First-principles data

Compound  Symmetry  Case  Functional  Formation energy per atom [eV per atom]
SrNd2Si2Se8  Cc  no spin  r2SCAN+rVV10  -1.49
cubic Y₃Cu₃Sb₄  I4̄3d  -  r2SCAN0  -0.94